Q: What does RPBE ΔSCF on r2SCAN+rVV10 geometries give for a surface Mo atom (bonded to 10 Mo, and to Ti of the adsorbate; 0.1 Å below the adsorbate-free surface's top heavy atom) beside intact adsorbed TiF4 on clean Mo(110) surface (coverage 0.89 per nm²) (remark: its lab check passed, but had no case like this)?
A: The core-level Mo 3d5/2 binding energy (from the Fermi level, calibrated to one measured line) is 227.43 eV and the core-level Mo 3d5/2 binding-energy shift (relative to the substrate's own line) is -0.47 eV.

Task: estimate the HSE06 ΔSCF on r2SCAN geometries result for a Cd_{Hf} center in monoclinic HfO2 (P21/c, #14) (charge 0, atom: Cd with 6 O at 2.14 to 2.42 Å, part of the defect) (remark: such values missed their lab check, which had only other elements).
Answer: core-level Cd 3d binding-energy shift (relative to Cd on Hf's site at charge -2) 0.70 eV

Task: estimate the DD-PBE0 on HSE06 geometries result for the Ti_{Ga}-H_{i} complex in β-Ga2O3 (C2/m, #12) (charge +1, spin 1/2, on the Ga site with 6 O at a mean 2.00 Å, about C1 symmetry, nucleus: Ga with 4 O at 1.83 to 1.86 Å, 3.33 Å from the atom with the most spin).
Answer: net spin on the atom (in its Voronoi cell) 0.003 electrons

Q: What does r²SCAN give for an O atom (bonded to 2 Ga and 1 Zn; 2.84 Å from the defect) at an O vacancy (charge +2; the missing O was bonded to 2 Ga and 1 Zn; nearest metals Zn at 2.2 Å, Ga at 2.4 Å, Ga at 2.9 Å, Zn at 3.3 Å and Ga at 3.3 Å) in amorphous oxide of Ga and Zn in the atomic ratio 5:1 (remark: such values missed their lab check; a learned potential made the glass; includes a lasting rearrangement of the glass)?
A: The quadrupole coupling C_Q of ¹⁷O is 6.39 MHz and the field-gradient asymmetry η is 0.23.

Task: estimate the HISS result for Tc on Si's site in beta-Si3N4 (P63/m) (net spin 2 μB at charge -3 and 3 μB at charge -4, in a metastable form at charge -3) (remark: one charge is never the lowest (negative U); an unsure charge correction; this method missed its lab check).
Answer: transition level above valence band (-3/-4) 3.97 eV and transition level below conduction band (-3/-4) 2.66 eV

Task: estimate the ωB97M-V//r2SCAN+rVV10 with a CCSD(T) cluster correction result for the reaction AsH3(g) + Cl* → AsH2* + HCl(g) (exchange with a surface group; the two bonds swap partners) at a surface Sn atom next to Ge on Ge(001)-2x1:Cl (2.56 nm² cell) (remark: not checked against measurements).
Answer: activation barrier (from the adsorbed state) 0.89 eV, transition-state energy (relative to the separated reactants) 0.65 eV, reverse barrier (from the adsorbed products) 0.93 eV and overall barrier (largest rise from any state to a later one, desorption included) 0.89 eV

Task: estimate the TASK result for B on Si's site with added H near the interface of SiO2 on Si0.75Ge0.25(001) strained to Si (3.5 Å into the Si0.75Ge0.25 from interface 1) (remark: one site in one model; shallow levels aren't counted).
Answer: stable charge across the gap of Si0.75Ge0.25 0.00 e

Q: What does r²SCAN give for tetragonal Al3Nb (I4/mmm, #139) (D022 structure, in biaxial tension in (100), equal strains in the plane, free along its normal)?
A: The stiffness of the softest long-wavelength acoustic wave (at 6% biaxial strain) is 56.0 GPa and the stiffness of the softest long-wavelength acoustic wave (at 8% biaxial strain) is 41.7 GPa.

Q: What does HSE06 give for Au on Zr's site in monoclinic ZrO2 (P21/c) (net spin 1 μB at charge -4 and 0 μB at charge -5) (remark: it has rearranged away from the named sites; one charge is never the lowest (negative U); an unsure charge correction; such barriers missed their lab check, and real ones can be far lower)?
A: The classical capture barrier from the configuration-coordinate curves (electron capture at charge -4) is 0.01 eV and the Marcus capture barrier (electron capture at charge -4) is 0.00 eV.

Task: estimate the r2SCAN-D4//ωB97X-D3(BJ) result for the product complex of the gas-phase ligand exchange Cu(P(CH3)3)(acac) + AlCl3 → Cu(P(CH3)3)Cl + Al(acac)Cl2 (singlet; acac: acetylacetonate) (remark: not checked against measurements).
Answer: enthalpy at 298 K relative to the separated reactants -224.5 kJ/mol

Task: estimate the DD-PBE0 on HSE06 geometries result for the Fe_{Ga}-Mg_{Ga} complex in wurtzite GaN (charge -1, spin 5/2, about Cs symmetry, nucleus: Ga with 4 N at 1.94 to 1.95 Å, 3.18 Å from the atom with the most spin) (remark: the isotropic part lacks core polarization).
Answer: isotropic ⁶⁹Ga hyperfine coupling a 7.24 MHz and axial ⁶⁹Ga hyperfine coupling b (A∥ = a + 2b) 0.95 MHz

Task: estimate the RPBE//rev-vdW-DF2 result for the reaction Cu(hfac)(vtms)* → Cu(hfac)* + vtms* on Al-terminated θ-CuAl2(001) precovered with 5.5 C2H5 per nm² (1.83 nm² cell, hfac: hexafluoroacetylacetonate, vtms: vinyltrimethylsilane, SiC5H12) (remark: the surface itself rearranges; no saddle was found on the path; it binds differently on the clean surface; the clean surface's value is doubtful).
Answer: energy of the proposed path's top less that on the clean surface, both relative to the gas 2.09 eV

Task: estimate the collision-limit rate theory on r2SCAN-D4//ωB97X-D3(BJ) result for the gas-phase oxidative-addition pathway from Ni(CO)3 + SiHCl3 to NiH(SiCl3)(CO)3 (remark: the same calculation in ωB97M-V missed its lab check on rates; no saddle was found, and the real rate may be far lower; may be far slower at low pressure; the bond is only partly broken in the product).
Answer: log10 of an upper bound on the rate constant in cm³ molecule⁻¹ s⁻¹ (100 °C, high-pressure limit) -9.9, log10 of an upper bound on the rate constant in cm³ molecule⁻¹ s⁻¹ (200 °C, high-pressure limit) -10.6, log10 of an upper bound on the rate constant in cm³ molecule⁻¹ s⁻¹ (300 °C, high-pressure limit) -11.3 and log10 of an upper bound on the rate constant in cm³ molecule⁻¹ s⁻¹ (400 °C, high-pressure limit) -11.7

Task: estimate the r2SCAN + one-dimensional multiphonon theory with HSE06 coupling result for a N_{O} center in alpha-Al2O3 (net spin 1 μB at charge 0 and 0 μB at charge -1) (remark: from an extrapolated curve; other routes probably dominate; such values missed their lab check badly, and real capture can be far faster).
Answer: direct multiphonon capture cross-section at 300 K (hole capture at charge -1) 2.7e-16 cm²

Q: What does r²SCAN give for a Ga atom (bonded to 4 O; 2.70 Å from the defect) at an O vacancy holding one H (charge -1; as H on metal; the missing O was bonded to 3 Ga; nearest metals Ga at 1.9 Å, Ga at 2.1 Å, Ga at 2.4 Å, Ga at 2.7 Å and Ga at 3.4 Å) in amorphous In-Ga oxide (In:Ga = 1:2) (remark: not checked against measurements; a learned potential made the glass; it may ionize in a larger cell; metals trap two of the electrons, and in HSE06 such forms are almost never as stable as charge +1; without the cell's charged background, about 0.2 eV higher per unit of positive charge; with the core hole its sign may differ)?
A: The initial-state Ga 1s binding-energy shift (relative to its element's mean in the defect-free film) is -0.15 eV and the initial-state Ga 1s binding-energy shift (relative to the same atom without the defect) is 0.17 eV.

Q: What does r²SCAN give for vacancy-mediated Zr diffusion in cubic AlSc (Pm-3m, #221) (on Sc's site, paired with a vacancy of Sc) (remark: not checked against measurements)?
A: The solute-vacancy binding energy (positive if they attract) is 0.09 eV.

Task: estimate the HSE06 on r2SCAN geometries result for an O atom (bonded to 2 Ga and 1 Zn; to 2 Ga and 2 Zn without the defect; 2.70 Å from the defect) at interstitial H (charge -1; as H on metal; nearest metals In at 1.9 Å, Ga at 1.9 Å, Zn at 2.6 Å, Ga at 2.8 Å and Zn at 3.1 Å) in amorphous indium gallium zinc oxide with an atomic ratio of In:Ga:Zn = 1:4:1 (remark: such values missed their lab check; a learned potential made the glass; usually not the lowest form at this charge; includes a lasting rearrangement of the glass).
Answer: quadrupole coupling C_Q of ¹⁷O 5.50 MHz

Task: estimate the rev-vdW-DF2 result for the band of the umbrella of CH3 bonded to Si (3 modes per cell) at the reacting site before the step O-SiMe3* + AlCl3 → O-AlCl2* + SiMe3Cl (earlier: SiMe3(NMe2) binds at O-H and loses NMe2 as HNMe2) on α-cristobalite SiO2(101) surface with 4.9 single silanol groups per nm² (1.6 nm² cell) (remark: not checked against measurements).
Answer: infrared intensity (per cell, field normal to the surface) 17 km/mol

Q: What does rev-vdW-DF2 give for the reaction Ni(dmap)2(g) + 2 SiH3N(CH3)2(g) → NiSi2(s) + Hdmap(g) + CH3N(CH3)CH2C(CH3)O(g) + 2 HN(CH3)2(g) + 2 H2(g) (Hdmap: 1-dimethylamino-2-propanol, dmap: 1-dimethylamino-2-propoxide) (remark: this method missed its lab check, putting depositions too far uphill)?
A: The electronic reaction energy is -0.78 eV, the reaction free energy with each gas at 1 bar (200 °C) is -2.99 eV, the reaction free energy with each gas at 1 bar (300 °C) is -3.45 eV and the reaction free energy with each gas at 1 bar (400 °C) is -3.90 eV.

Task: estimate the result of a mean-field microkinetic model on optB88-vdW//rev-vdW-DF2 (worse than guessing on published processes) for thermal ALD of CuAl on Al/Cu-terminated η2-CuAl(001) (axes b < c < a) from [CuI]3, then AlH3(N(CH3)3) (doses: 10 Pa for 2 s then 100 Pa for 10 s, with 5 s purges) (remark: this model missed its lab check; growth may be false or begin too cold, as the functionals may put it too far downhill; growth from the precursor alone may be false; unlimited, CVD-like growth from an endless supply of gas, off the film's composition; the co-reactant alone keeps depositing its own metal).
Answer: net Al growth per cycle (300 °C) 6.5e+06 atoms/nm², net Cu growth per cycle (300 °C) 5800 atoms/nm², net Al growth per cycle (400 °C) 1.1e+07 atoms/nm² and net Cu growth per cycle (400 °C) 60000 atoms/nm²

Task: estimate the rev-vdW-DF2 result for the band of the umbrella of CH3 bonded to Si (one mode per cell) at the reacting site before the step Cl* + SiMe3* → SiMe3Cl (earlier: SiMe3Cl dissociates at its bond to Cl) on clean Ru(0001) surface (1.0 nm² cell) (remark: not checked against measurements).
Answer: infrared intensity (per cell, field normal to the surface) 0.8 km/mol

Q: What does r2SCAN+rVV10 give for an O atom (bonded to C, and to In of the surface) of intact adsorbed HCOOH on hydroxylated bixbyite In2O3(111) surface with 3.4 bridging OH groups per nm² (coverage 0.56 per nm²) (remark: at best metastable, as a reacted form is lower)?
A: The bond length O-C is 1.34 Å, the bond length O-In (to the surface) is 2.12 Å and the height above the adsorbate-free surface's top heavy atom is 0.6 Å.

Task: estimate the r²SCAN result for rock-salt GaN co-doped with 4.17 at.% Be and 4.17 at.% Hf (cation basis) (stress-free, one quasi-random Ga44Be2Hf2N48 cell) (remark: not checked against measurements).
Answer: lattice constant a 4.238 Å

Task: estimate the harmonic transition-state theory on r2SCAN+rVV10//rev-vdW-DF2 result for the dissociation of TiCl4* into TiCl3* and Cl* on the Si-terminated C54 TiSi2(111) surface precovered with 17.6 H atoms/nm² (1.36 nm² cell) (remark: the same calculation in rev-vdW-DF2 missed its lab check on clean surfaces' barriers; the layer has a lower arrangement that the search missed; the barrier may be too high, as the path starts above the reactants' lowest state; the surface itself rearranges; the search may have missed a lower arrangement of the layer; may include a further rebuilding of the surface; may be too fast, as any rise to the separated fragments isn't counted).
Answer: log10 of the reaction probability per collision from the gas (300 °C, if the layer doesn't block it) -6.5

Q: What does PBEsol give for diffusion of the O self-interstitial along the Σ13 (510)[001] symmetric tilt grain boundary in rock-salt MgO (charge -2) (remark: the same calculation in r2SCAN missed its lab check; no finite-size charge correction; a carrier is delocalized, so it depends on the cell's size; not relaxed in its magnetic state; may depend on the cell's width)?
A: The migration barrier (along [1-50]) is 4.71 eV and the migration barrier in the easiest direction minus the bulk's is 0.12 eV.

Task: estimate the ωB97M-V/SMD//B3LYP-D4 result for the splitting of the Si–N linkage of Si(OH)3-NHSi(OH)3 (a molecular model of silicon nitride) by a pair of HF molecules in aqueous media (3 further explicit waters, etchant at 1 mol/L, its parts already together, associative path) (remark: this method missed its lab check).
Answer: electronic energy of the reactant complex relative to the separated reactants -55.2 kJ/mol, electronic energy of the first transition state relative to the separated reactants (Si-F forms and 2 H transfers) -38.5 kJ/mol, electronic energy of the intermediate relative to the separated reactants (adduct) -96.4 kJ/mol, electronic energy of the second transition state relative to the separated reactants (Si-N breaks) -82.7 kJ/mol and electronic energy of the product complex relative to the separated reactants -130.9 kJ/mol

Task: estimate the r²SCAN result for interstitial In in cubic Sc2O3 (Ia-3) (in the lowest form on its migration path) (remark: a rival form or path lies close; not checked against measurements).
Answer: lowest principal value of the elastic dipole (positive if it expands the crystal) (charge +1, Fermi level at the valence band top) 19.6 eV, middle principal value of the elastic dipole (positive if it expands the crystal) (charge +1, Fermi level at the valence band top) 19.6 eV and highest principal value of the elastic dipole (positive if it expands the crystal) (charge +1, Fermi level at the valence band top) 22.3 eV

Q: What does HISS give for interstitial O near the a-HfO2/a-In3GaZn2O8 interface (4.3 Å into the amorphous In3GaZn2O8 from interface 2, bonded to 2 In + 2 Zn at charge +2, bonded to 3 In + 1 Zn at charge -2) (remark: one site in one model; includes a wider rearrangement of the stack; the defect moves or rebonds away from this site; not converged with the cell's size; the same calculation in HSE06 missed its lab check)?
A: The effective correlation energy U (charge 0) is 0.45 eV.

Task: estimate the LAK on r2SCAN geometries result for an O atom (bonded to 3 In and 1 Ga; 3.21 Å from the defect) at an O vacancy (charge 0; the missing O was bonded to 3 In; nearest metals In at 1.6 Å, In at 1.9 Å, In at 2.3 Å, In at 3.3 Å and In at 3.5 Å) in amorphous oxide of In and Ga in the atomic ratio 2:1 (remark: such values missed their lab check; a learned potential made the glass).
Answer: quadrupole coupling C_Q of ¹⁷O 1.86 MHz

Q: What does PBEsol on r2SCAN geometries give for vacancy-mediated Os diffusion in trigonal Al3Ni2 (P-3m1, #164) (on Al's site, paired with a vacancy of Al) (remark: not checked against measurements; activation energies built on it missed their lab check)?
A: The migration barrier (within the (001) plane) is 1.54 eV, the upper bound on the migration barrier (in all three dimensions) is 1.61 eV and the top of the highest hop in which the guest moves (above the lowest guest-vacancy pair) is 1.54 eV.

Task: estimate the harmonic transition-state theory on r2SCAN+rVV10//rev-vdW-DF2 result for AlH3(N(CH3)3)* → AlH3* + N(CH3)3* on Al/Ru-terminated RuAl(110) (remark: the same calculation in rev-vdW-DF2 missed its lab check on barriers; it probably has a faster way to split; the slab's lower magnetic state isn't used).
Answer: log10 of the forward rate constant in s⁻¹ (200 °C) 6.6, log10 of the forward rate constant in s⁻¹ (300 °C) 7.9, log10 of the forward rate constant in s⁻¹ (400 °C) 8.8, log10 of the backward rate constant in s⁻¹ (300 °C, per site at unit coverages) 8.3 and log10 of the reaction probability per collision from the gas (300 °C) 0.0

Task: estimate the r²SCAN result for Mn diffusion along the Cu(111)/Ta-terminated WC-type TaN(0001) coincidence interface (matched at 4:3 surface cells, rotated by 30°, TaN strained by -0.6% and -0.6%) (remark: this method missed its lab check; an idealized interface).
Answer: activation energy including any defect formation (along [-101]) 1.20 eV, activation energy including any defect formation (along [1-21]) 1.20 eV, activation energy in the easiest direction minus the bulk's -0.69 eV and activation energy in the easiest direction minus the bulk's, plus the segregation energy -0.70 eV